DFT results

tetragonal Ir2Ni (No. 139); r2SCAN; reflectance at a wavelength of 450 nm 72 %; reflectance at a wavelength of 550 nm 72 %; reflectance at a wavelength of 633 nm 76 %; reflectance at a wavelength of 650 nm 77 %
Pd4InSn12 (Im-3); r2SCAN; reflectance at a wavelength of 450 nm 70 %; reflectance at a wavelength of 550 nm 71 %; reflectance at a wavelength of 633 nm 71 %; reflectance at a wavelength of 650 nm 71 %
monoclinic Ag2Au3Ca2 (No. 12); r2SCAN; reflectance at a wavelength of 450 nm 60 %; reflectance at a wavelength of 550 nm 68 %; reflectance at a wavelength of 633 nm 70 %; reflectance at a wavelength of 650 nm 71 %
EuRh2P2 (I4/mmm); r2SCAN; reflectance at a wavelength of 450 nm 47 %; reflectance at a wavelength of 550 nm 49 %; reflectance at a wavelength of 633 nm 52 %; reflectance at a wavelength of 650 nm 52 %
tetragonal AuMg5Pt4 (No. 123); r2SCAN; reflectance at a wavelength of 450 nm 64 %; reflectance at a wavelength of 550 nm 68 %; reflectance at a wavelength of 633 nm 69 %; reflectance at a wavelength of 650 nm 69 %
La6SbAs5 (C2/m); r2SCAN+rVV10; reflectance at a wavelength of 450 nm 34 %; reflectance at a wavelength of 550 nm 32 %; reflectance at a wavelength of 633 nm 34 %; reflectance at a wavelength of 650 nm 34 %
tetragonal La2Pd3PtSi4 (No. 115); r2SCAN; reflectance at a wavelength of 450 nm 44 %; reflectance at a wavelength of 550 nm 44 %; reflectance at a wavelength of 633 nm 51 %; reflectance at a wavelength of 650 nm 52 %
Fe2IrPt (I4/mmm); r2SCAN; reflectance at a wavelength of 450 nm 67 %; reflectance at a wavelength of 550 nm 67 %; reflectance at a wavelength of 633 nm 64 %; reflectance at a wavelength of 650 nm 63 %
tetragonal CrPt6Sn (No. 123); r2SCAN; reflectance at a wavelength of 450 nm 63 %; reflectance at a wavelength of 550 nm 58 %; reflectance at a wavelength of 633 nm 61 %; reflectance at a wavelength of 650 nm 62 %
hexagonal CuP4Ru6 (No. 187); r2SCAN; reflectance at a wavelength of 450 nm 49 %; reflectance at a wavelength of 550 nm 53 %; reflectance at a wavelength of 633 nm 56 %; reflectance at a wavelength of 650 nm 55 %
Hf4NiPd (P4/mcc); r2SCAN; reflectance at a wavelength of 450 nm 48 %; reflectance at a wavelength of 550 nm 58 %; reflectance at a wavelength of 633 nm 61 %; reflectance at a wavelength of 650 nm 62 %
tetragonal HfMg3Pd12 (No. 123); r2SCAN; reflectance at a wavelength of 450 nm 60 %; reflectance at a wavelength of 550 nm 58 %; reflectance at a wavelength of 633 nm 55 %; reflectance at a wavelength of 650 nm 54 %